Calculated properties

When TiV₄Mn₅ (P4/mmm) is calculated with r2SCAN, the absorption of a small sphere in water (400 to 700 nm) is 10 μm²/μm³ and the absorption of a small sphere in water (700 to 1350 nm) is 5.4 μm²/μm³. We ran r2SCAN on ZrRu2 (Fd-3m) and found that its absorption of a small sphere in water (400 to 700 nm) is 9.1 μm²/μm³ and its absorption of a small sphere in water (700 to 1350 nm) is 2.2 μm²/μm³. We ran r2SCAN on Zr₂Co₂Ag (P4/mbm) and found that its absorption of a small sphere in water (400 to 700 nm) is 13 μm²/μm³ and its absorption of a small sphere in water (700 to 1350 nm) is 4.3 μm²/μm³. When AsTe₂ (P3̄m1) is calculated with r2SCAN+rVV10, the absorption of a small sphere in water (400 to 700 nm) is 5.2 μm²/μm³ and the absorption of a small sphere in water (700 to 1350 nm) is 1.1 μm²/μm³. We ran r2SCAN on Ca4PtAu2 (R-3m) and found that its absorption of a small sphere in water (400 to 700 nm) is 35 μm²/μm³ and its absorption of a small sphere in water (700 to 1350 nm) is 4.7 μm²/μm³. When Sr₂Pt₆GaB (R3̄m) is calculated with r2SCAN, the absorption of a small sphere in water (400 to 700 nm) is 17 μm²/μm³ and the absorption of a small sphere in water (700 to 1350 nm) is 3.9 μm²/μm³. When Ba₂AuIn₄Ga₃ (P4̄m2) is calculated with r2SCAN, the absorption of a small sphere in water (400 to 700 nm) is 14 μm²/μm³ and the absorption of a small sphere in water (700 to 1350 nm) is 5.6 μm²/μm³. We ran r2SCAN on Y6Rh5Au (Cmmm) and found that its absorption of a small sphere in water (400 to 700 nm) is 24 μm²/μm³ and its absorption of a small sphere in water (700 to 1350 nm) is 6.1 μm²/μm³. When LaY₃P₄ (Cmmm) is calculated with r2SCAN, the absorption of a small sphere in water (400 to 700 nm) is 11 μm²/μm³ and the absorption of a small sphere in water (700 to 1350 nm) is 4.3 μm²/μm³. When Sr₂LaZn₉ (R3̄m) is calculated with r2SCAN, the absorption of a small sphere in water (400 to 700 nm) is 22 μm²/μm³ and the absorption of a small sphere in water (700 to 1350 nm) is 3.2 μm²/μm³. When IrGa (P2₁3) is calculated with r2SCAN, the absorption of a small sphere in water (400 to 700 nm) is 14 μm²/μm³ and the absorption of a small sphere in water (700 to 1350 nm) is 4.4 μm²/μm³. When Mg₈ZnAl₂ (Immm) is calculated with r2SCAN, the absorption of a small sphere in water (400 to 700 nm) is 5.9 μm²/μm³ and the absorption of a small sphere in water (700 to 1350 nm) is 2.2 μm²/μm³.